Within r²SCAN, the C_O–Ti_Hf pair in monoclinic hafnium oxide is found to have a binding energy (positive if they attract) (C_O(+4) + Ti_Hf(0) → C_O–Ti_Hf(+4)) of 0.73 eV, a binding energy (positive if they attract) (C_O(+2) + Ti_Hf(0) → C_O–Ti_Hf(+2)) of 1.48 eV and a binding energy (positive if they attract) (C_O(-2) + Ti_Hf(0) → C_O–Ti_Hf(-2)) of 0.68 eV.